First-principles data

## graphite (C) in P63/mmc, +1% biaxial strain in the (0001) plane
r²SCAN+rVV10 results
total energy per atom referenced to zero strain: 6.651 meV per atom
mean biaxial stress (tension positive): 12.27 GPa

## beta-GaN, +1.5% uniaxial strain along [001]
Tersoff (force field) results
total energy per atom referenced to zero strain: 1.296 meV per atom
uniaxial stress (tension positive): 2.463 GPa

## trigonal gallium aluminum arsenide Ga₅AlAs₆ in P3m1, +0.8% uniaxial strain along [1-100]
PET-OMAD-S (machine-learned potential) results
total energy per atom referenced to zero strain: 0.470 meV per atom
uniaxial stress (tension positive): 0.810 GPa

## SiGe2N4 in I-42d, -1.5% biaxial strain in the (001) plane, other dimensions held
PET-OMat-S (machine-learned potential) results
total energy per atom referenced to zero strain: 7.251 meV per atom
mean biaxial stress (tension positive): -7.225 GPa

## orthorhombic Sn₆S₅Se in Amm2, -3% biaxial strain in the (001) plane
rev-vdW-DF2 results
total energy per atom referenced to zero strain: 17.68 meV per atom
mean biaxial stress (tension positive): -3.926 GPa

## Pb3HfNb2O9 in Cmmm, -2% biaxial strain in the (001) plane
MACE-MPA-0 (machine-learned potential) results
total energy per atom referenced to zero strain: 11.31 meV per atom
mean biaxial stress (tension positive): -6.711 GPa

## orthorhombic scandium tantalum germanide ScTaGe₄ in F222, +0.8% uniaxial strain along [100]
PET-OMat-S (machine-learned potential) results
total energy per atom referenced to zero strain: 0.672 meV per atom
uniaxial stress (tension positive): 1.530 GPa

## zincblende InP, -2.25% uniaxial strain along [110], other dimensions held
PET-OMat-S (machine-learned potential) results
total energy per atom referenced to zero strain: 4.562 meV per atom
uniaxial stress (tension positive): -2.494 GPa

## hexagonal tungsten molybdenum nitride W₂Mo₅N₇ in P6̄m2, -2.25% biaxial strain in the (0001) plane
SevenNet-0 (machine-learned potential) results
total energy per atom referenced to zero strain: 21.60 meV per atom
mean biaxial stress (tension positive): -16.12 GPa

## monoclinic InGa₇PAs₇ in Cm, +3% biaxial strain in the (001) plane, other dimensions held
PBE results
total energy per atom referenced to zero strain: 17.50 meV per atom
mean biaxial stress (tension positive): 3.771 GPa

## tetragonal ZrSiS in P4/nmm, +1.2% biaxial strain in the (001) plane
PBEsol results
total energy per atom referenced to zero strain: 4.230 meV per atom
mean biaxial stress (tension positive): 3.598 GPa

## In2GaAlP4 in Cm, -3% biaxial strain in the (001) plane, other dimensions held
r²SCAN results
total energy per atom referenced to zero strain: 25.08 meV per atom
mean biaxial stress (tension positive): -6.222 GPa

## cuprite (Cu₂O), +2.4% biaxial strain in the (001) plane, other dimensions held
r²SCAN results
remark: doubtful
total energy per atom referenced to zero strain: 10.89 meV per atom

## trigonal Sn₄S₇Se in P3m1, +1.2% biaxial strain in the (0001) plane
PBE+D3(BJ) results
total energy per atom referenced to zero strain: 2.756 meV per atom
mean biaxial stress (tension positive): 1.624 GPa

## orthorhombic Pd₂Au₂In₃Sn intermetallic in Amm2, +2.4% uniaxial strain along [001]
MACE-MPA-0 (machine-learned potential) results
total energy per atom referenced to zero strain: 2.019 meV per atom
uniaxial stress (tension positive): 1.290 GPa

## MnFe2Pd4Ni5 in Pmm2, +2% biaxial strain in the (001) plane
PET-OMat-S (machine-learned potential) results
total energy per atom referenced to zero strain: 5.976 meV per atom
mean biaxial stress (tension positive): 3.572 GPa

## tetragonal FePt₂Ni intermetallic in P4/mmm, +1% biaxial strain in the (110) plane
EAM (force field) results
total energy per atom referenced to zero strain: 2.095 meV per atom
mean biaxial stress (tension positive): 2.657 GPa

## monoclinic In₂Ga₅As₂Sb₅ in Cm, +1% biaxial strain in the (100) plane, other dimensions held
PET-OMat-S (machine-learned potential) results
total energy per atom referenced to zero strain: 1.913 meV per atom
mean biaxial stress (tension positive): 1.009 GPa

## tetragonal ZrO₂, +3% biaxial strain in the (001) plane, other dimensions held
MACE-MPA-0 (machine-learned potential) results
total energy per atom referenced to zero strain: 33.13 meV per atom
mean biaxial stress (tension positive): 14.28 GPa

## tetragonal barium titanium tin oxide Ba₂TiSnO₆ in P4/mmm, +1% uniaxial strain along [001]
rigid-ion Morse (force field) results
total energy per atom referenced to zero strain: 0.705 meV per atom
uniaxial stress (tension positive): 1.677 GPa

## SrGa2As2 in P21/c, -3% biaxial strain in the (001) plane
PBEsol results
total energy per atom referenced to zero strain: 7.900 meV per atom
mean biaxial stress (tension positive): -1.813 GPa

## Cr3Si-type Nb₃Sb, +1.6% uniaxial strain along [001]
PBE results
total energy per atom referenced to zero strain: 3.742 meV per atom
uniaxial stress (tension positive): 4.080 GPa

## monoclinic GeSi₅N₈ in Pm, +2.4% uniaxial strain along [001], other dimensions held
GFN1-xTB (tight binding) results
total energy per atom referenced to zero strain: 6.217 meV per atom
uniaxial stress (tension positive): 7.065 GPa

## W7Mo in C2/m, +0.5% biaxial strain in the (001) plane
GFN1-xTB (tight binding) results
total energy per atom referenced to zero strain: 1.247 meV per atom
mean biaxial stress (tension positive): 2.194 GPa